Task: estimate the r2SCAN+rVV10 result for an interstitial O at the 180° domain wall on (010) in polar orthorhombic (Pca21) Hf0.5Zr0.5O2 (with the tetragonal pattern reversed and the polar layers in register, which is locally Pbca, cations ordered in planes that alternate along c, charge -2, defect at (0, 0, 0.5) of the non-polar parent's cell, one defect per 53 Å² of wall, wall moving with oxygen crossing the cation plane) (remark: not checked against measurements).
Answer: barrier to domain-wall motion in the defect-free reference, same wall area 0.743 eV

Q: What does r2SCAN+rVV10 give for polar orthorhombic Pca2₁ Hf$_{0.5}$Zr$_{0.5}$O$_2$ with a proton bound to O at the 180° domain wall on (010) (with the tetragonal pattern kept and the polar layers in register, cations ordered in planes that alternate along c, charge +1, defect at (0.25, 0.75, 0.25) of the non-polar parent's cell, 3-fold O site, one defect per 53 Å² of wall, wall moving with oxygen staying in its cation tetrahedron) (remark: not checked against measurements)?
A: The barrier to domain-wall motion in the defect-free reference, same wall area is 0.141 eV.

Q: What does r2SCAN on r2SCAN+rVV10 geometries give for Zr in place of Hf at the 180° domain wall on (100) in polar orthorhombic (Pca21) HfO2 (with the tetragonal pattern kept and the polar layers in register, charge 0, defect at (0, 0, 0) of the non-polar parent's cell, one defect per 51 Å² of wall, wall moving with oxygen staying in its cation tetrahedron) (remark: not checked against measurements; depends on the cell's width)?
A: The barrier to domain-wall motion in the defect-free reference, same wall area is 0.321 eV.

Q: What does HSE06 on r2SCAN+rVV10 geometries give for substitutional silicon at the Hf site in the 180° polarization domain wall lying on (100) in Pca2_1 Hf$_{0.5}$Zr$_{0.5}$O$_2$ (with the tetragonal pattern kept and the polar layers in register, cations ordered in planes that alternate along c, charge 0, defect at (0, 0, 0) of the non-polar parent's cell, one defect per 51 Å² of wall, wall moving with oxygen staying in its cation tetrahedron) (remark: not checked against measurements; depends on the cell's width)?
A: The barrier to domain-wall motion in the defect-free reference, same wall area is 0.297 eV.

Task: estimate the HSE06 on r2SCAN+rVV10 geometries result for Y in place of Hf paired with a vacancy of O at the 180° domain wall on (100) in polar orthorhombic (Pca21) Hf0.5Zr0.5O2 (with the tetragonal pattern kept and the polar layers in register, cations ordered in planes that alternate along c, charge +1, defect at (0, 0, 0) and (0.25, -0.25, -0.25) of the non-polar parent's cell, 3-fold O site, one defect per 51 Å² of wall, wall moving with oxygen staying in its cation tetrahedron) (remark: not checked against measurements; depends on the cell's width).
Answer: barrier to domain-wall motion in the defect-free reference, same wall area 0.297 eV

Q: What does r2SCAN on r2SCAN+rVV10 geometries give for an B_Al + O_N complex at the (10$\bar{1}$0)-plane 180° domain wall in wurtzite AlN (the zigzag inversion boundary IDB*, charge +1, defect at (0.333, 0.667, 0) and (0.333, 0.667, -0.5) of the non-polar parent's cell, one defect per 93 Å² of wall, wall moving held flat) (remark: not checked against measurements)?
A: The barrier to domain-wall motion in the defect-free reference, same wall area is 3.110 eV.

Q: What does PBEsol on r2SCAN+rVV10 geometries give for a vacancy of O at the head-to-tail 90° domain wall on (011) in polar orthorhombic (Pca21) HfO2 (a twin that exchanges b and c, by the operation (a,c,b), charge +2, defect at (0.25, 0.75, 0.75) of the non-polar parent's cell, 3-fold O site, one defect per 74 Å² of wall, wall moving with oxygen staying in its cation tetrahedron) (remark: not checked against measurements)?
A: The barrier to domain-wall motion in the defect-free reference, same wall area is 0.079 eV.

Q: What does r2SCAN on r2SCAN+rVV10 geometries give for Hf substituting for Al at the 180° domain wall on (10$\bar{1}$0) in wurtzite AlN (the zigzag inversion boundary IDB*, charge +1, one defect per 185 Å² of wall, wall moving held flat) (remark: not checked against measurements)?
A: The barrier to domain-wall motion in the defect-free reference, same wall area is 6.017 eV.

Q: What does PBEsol on r2SCAN+rVV10 geometries give for an Sc_Al + O_N complex at the (10$\bar{1}$0)-plane 180° domain wall in wurtzite AlN (the zigzag inversion boundary IDB*, charge +1, defect at (0.333, 0.667, 0) and (0.667, 0.333, 0) of the non-polar parent's cell, one defect per 93 Å² of wall, wall moving held flat) (remark: not checked against measurements)?
A: The barrier to domain-wall motion in the defect-free reference, same wall area is 2.868 eV.

Task: estimate the HSE06 on r2SCAN+rVV10 geometries result for the La_Hf defect at the head-to-tail 90° (011) domain wall in Pca21 Hf$_{0.5}$Zr$_{0.5}$O$_2$ (a twin that exchanges b and c, by the operation (a,c,b), cations ordered in planes that alternate along a, charge -1, defect at (0, 0, 0) of the non-polar parent's cell, one defect per 75 Å² of wall, wall moving with oxygen staying in its cation tetrahedron) (remark: not checked against measurements).
Answer: barrier to domain-wall motion in the defect-free reference, same wall area 0.041 eV

Task: estimate the HSE06 on r2SCAN+rVV10 geometries result for a vacancy of Pb at the 180° domain wall on (110) in tetragonal PbTiO3 (with a and b clamped to SrTiO3, charge -2, defect at (0, 0, 0) of the non-polar parent's cell, one defect per 91 Å² of wall) (remark: not checked against measurements; may not be converged with the cell's length).
Answer: barrier to domain-wall motion in the defect-free reference, same wall area 0.432 eV

Task: estimate the HSE06 on r2SCAN+rVV10 geometries result for tetragonal BaTiO$_3$ with Sn replacing Ti at the 180° domain wall on (100) (with a and b clamped to SrTiO3, charge 0, defect at (0.5, 0.5, 0.5) of the non-polar parent's cell, one defect per 65 Å² of wall, wall moving held flat) (remark: not checked against measurements; may not be converged with the cell's length).
Answer: barrier to domain-wall motion in the defect-free reference, same wall area 0.413 eV

Q: What does r2SCAN on r2SCAN+rVV10 geometries give for an Y_Zr + V_O complex at the (100)-plane 180° domain wall in Pca2₁ orthorhombic ZrO$_2$ (with the tetragonal pattern reversed and the polar layers in register, charge +1, defect at (0, 0, 0) and (-0.25, -0.25, 0.25) of the non-polar parent's cell, 3-fold O site, one defect per 51 Å² of wall, wall moving with oxygen crossing the cation plane) (remark: not checked against measurements)?
A: The barrier to domain-wall motion in the defect-free reference, same wall area is 0.071 eV.

Task: estimate the PBEsol on r2SCAN+rVV10 geometries result for substitutional hydrogen at the O site in the 180° polarization domain wall lying on (010) in Pca2_1 HfO$_2$ (with the tetragonal pattern kept and the polar layers in register, charge +1, defect at (0.25, 0.25, 0.25) of the non-polar parent's cell, 4-fold O site, one defect per 53 Å² of wall, wall moving with oxygen staying in its cation tetrahedron) (remark: not checked against measurements).
Answer: barrier to domain-wall motion in the defect-free reference, same wall area 0.234 eV

Task: estimate the PBEsol on r2SCAN+rVV10 geometries result for an Y_Hf + V_O complex at the (010)-plane 180° domain wall in Pca2₁ orthorhombic HfO$_2$ (with the tetragonal pattern kept and the polar layers in register, charge +1, defect at (0, 0, 0) and (-0.25, -0.25, 0.25) of the non-polar parent's cell, 3-fold O site, one defect per 53 Å² of wall, wall moving with oxygen staying in its cation tetrahedron) (remark: not checked against measurements).
Answer: barrier to domain-wall motion in the defect-free reference, same wall area 0.234 eV

Q: What does PBEsol on r2SCAN+rVV10 geometries give for V_N at a (21$\bar{3}$0) 180° domain wall in wurtzite AlN (an IDB* with a kink every 2½ cells, whose step moves those kinks, charge +1, one defect per 123 Å² of wall) (remark: not checked against measurements)?
A: The barrier to domain-wall motion in the defect-free reference, same wall area is 1.397 eV.

Task: estimate the r2SCAN on r2SCAN+rVV10 geometries result for substitutional nitrogen at the O site in the 180° polarization domain wall lying on (010) in Pca2_1 HfO$_2$ (with the tetragonal pattern kept and the polar layers in register, at -1% biaxial strain across the polar axis, charge -1, defect at (0.25, 0.25, 0.25) of the non-polar parent's cell, 4-fold O site, one defect per 53 Å² of wall, wall moving with oxygen staying in its cation tetrahedron) (remark: not checked against measurements).
Answer: barrier to domain-wall motion in the defect-free reference, same wall area 0.235 eV

Q: What does PBEsol on r2SCAN+rVV10 geometries give for substitutional scandium at the Hf site in the 180° polarization domain wall lying on (100) in Pca2_1 Hf$_{0.5}$Zr$_{0.5}$O$_2$ (with the tetragonal pattern reversed and the polar layers in register, cations ordered in planes that alternate along c, charge -1, defect at (0, 0, 0) of the non-polar parent's cell, one defect per 51 Å² of wall, wall moving with oxygen crossing the cation plane) (remark: not checked against measurements)?
A: The barrier to domain-wall motion in the defect-free reference, same wall area is 0.116 eV.

Q: What does HSE06 on r2SCAN+rVV10 geometries give for Mg substituting for Al at the 180° domain wall on (21$\bar{3}$0) in wurtzite AlN (an IDB* with a kink every 2½ cells, whose step moves those kinks, charge -1, one defect per 82 Å² of wall) (remark: not checked against measurements)?
A: The barrier to domain-wall motion in the defect-free reference, same wall area is 1.011 eV.

Q: What does LDA on r2SCAN+rVV10 geometries give for Ti in place of Hf at the 180° domain wall on (100) in polar orthorhombic (Pca21) Hf0.5Zr0.5O2 (with the tetragonal pattern reversed and the polar layers in register, cations ordered in planes that alternate along c, charge 0, defect at (0, 0, 0) of the non-polar parent's cell, one defect per 51 Å² of wall, wall moving with oxygen crossing the cation plane) (remark: not checked against measurements)?
A: The barrier to domain-wall motion in the defect-free reference, same wall area is 0.138 eV.

Task: estimate the r2SCAN+rVV10 result for Al in place of Zr paired with a vacancy of O at the 180° domain wall on (010) in polar orthorhombic (Pca21) ZrO2 (with the tetragonal pattern reversed and the polar layers in register, which is locally Pbca, charge +1, defect at (0, 0, 0) and (-0.25, -0.25, 0.25) of the non-polar parent's cell, 3-fold O site, one defect per 54 Å² of wall, wall moving with oxygen crossing the cation plane) (remark: not checked against measurements).
Answer: barrier to domain-wall motion in the defect-free reference, same wall area 0.656 eV

Task: estimate the r2SCAN on r2SCAN+rVV10 geometries result for a V_Al–O_N defect pair at the 180° domain wall on the (21$\bar{3}$0) plane of wurtzite AlN (an IDB* with a kink every 2½ cells, whose step moves those kinks, charge -2, defect at (0.333, 0.667, 0) and (-0.333, 0.333, 0) of the non-polar parent's cell, one defect per 82 Å² of wall) (remark: not checked against measurements).
Answer: barrier to domain-wall motion in the defect-free reference, same wall area 1.027 eV

Task: estimate the HSE06 on r2SCAN+rVV10 geometries result for substitutional aluminum at the Hf site in the 180° polarization domain wall lying on (100) in Pca2_1 Hf$_{0.5}$Zr$_{0.5}$O$_2$ (with the tetragonal pattern reversed and the polar layers in register, cations ordered in planes that alternate along c, charge -1, defect at (0, 0, 0) of the non-polar parent's cell, one defect per 51 Å² of wall, wall moving with oxygen crossing the cation plane) (remark: not checked against measurements).
Answer: barrier to domain-wall motion in the defect-free reference, same wall area 0.106 eV

Q: What does LDA on r2SCAN+rVV10 geometries give for substitutional niobium at the Hf site in the 180° polarization domain wall lying on (100) in Pca2_1 HfO$_2$ (with the tetragonal pattern kept and the polar layers in register, charge +1, defect at (0, 0, 0) of the non-polar parent's cell, one defect per 51 Å² of wall, wall moving with oxygen staying in its cation tetrahedron) (remark: not checked against measurements; depends on the cell's width)?
A: The barrier to domain-wall motion in the defect-free reference, same wall area is 0.316 eV.

Task: estimate the PBEsol on r2SCAN+rVV10 geometries result for Al in place of Ti at the 180° domain wall on (100) in tetragonal BaTiO3 (with a and b clamped to SrTiO3, charge -1, defect at (0.5, 0.5, 0.5) of the non-polar parent's cell, one defect per 65 Å² of wall, wall moving held flat) (remark: not checked against measurements).
Answer: barrier to domain-wall motion in the defect-free reference, same wall area 0.307 eV

Task: estimate the HSE06 on r2SCAN+rVV10 geometries result for Ti substituting for Al at the 180° domain wall on (11$\bar{2}$0) in wurtzite AlN (the armchair inversion boundary, charge +1, one defect per 107 Å² of wall, wall moving held flat) (remark: not checked against measurements).
Answer: barrier to domain-wall motion in the defect-free reference, same wall area 2.017 eV

Task: estimate the HSE06 on r2SCAN+rVV10 geometries result for Ta in place of Al at the 180° domain wall on (10-10) in wurtzite AlN (the zigzag inversion boundary IDB*, charge +2, one defect per 185 Å² of wall, wall moving held flat) (remark: not checked against measurements).
Answer: barrier to domain-wall motion in the defect-free reference, same wall area 5.947 eV

Q: What does HSE06 on r2SCAN+rVV10 geometries give for a proton bound to O at the 180° domain wall on (11-20) in R3c LiTaO3 (the Y wall, charge +1, defect at (0.625, 0.875, 0.25) of the non-polar parent's rhombohedral cell, one defect per 81 Å² of wall) (remark: not checked against measurements)?
A: The barrier to domain-wall motion in the defect-free reference, same wall area is 0.099 eV.

Task: estimate the PBEsol on r2SCAN+rVV10 geometries result for Si substituting for Al at the 180° domain wall on (21$\bar{3}$0) in wurtzite AlN (an IDB* with a kink every 2½ cells, whose step moves those kinks, at +2% biaxial strain across the polar axis, charge +1, one defect per 82 Å² of wall) (remark: not checked against measurements).
Answer: barrier to domain-wall motion in the defect-free reference, same wall area 0.752 eV

Q: What does PBEsol on r2SCAN+rVV10 geometries give for Ta substituting for Ga at the 180° domain wall on (10$\bar{1}$0) in wurtzite GaN (the zigzag inversion boundary IDB*, charge +2, one defect per 99 Å² of wall, wall moving held flat) (remark: not checked against measurements)?
A: The barrier to domain-wall motion in the defect-free reference, same wall area is 3.305 eV.

Task: estimate the HSE06 on r2SCAN+rVV10 geometries result for Al substituting for Zn at the 180° domain wall on (10$\bar{1}$0) in wurtzite ZnO (the zigzag inversion boundary IDB*, charge +1, one defect per 201 Å² of wall, wall moving held flat) (remark: not checked against measurements).
Answer: barrier to domain-wall motion in the defect-free reference, same wall area 2.872 eV

Task: estimate the HSE06 on r2SCAN+rVV10 geometries result for substitutional strontium at the Hf site in the 180° polarization domain wall lying on (100) in Pca2_1 Hf$_{0.5}$Zr$_{0.5}$O$_2$ (with the tetragonal pattern reversed and the polar layers in register, cations ordered in planes that alternate along c, charge -2, defect at (0, 0, 0) of the non-polar parent's cell, one defect per 51 Å² of wall, wall moving with oxygen crossing the cation plane) (remark: not checked against measurements).
Answer: barrier to domain-wall motion in the defect-free reference, same wall area 0.106 eV